| formula | space group | functional | remark | relative energy vs. the Cm ordering with 39% heteroatomic pairs [meV/atom] |
|---|---|---|---|---|
| ordered SrMgZn0.5Hg1.5Si2 | P1 | BEEF-vdW | doubtful: it includes the strain energy of another functional's geometry | -1.292 |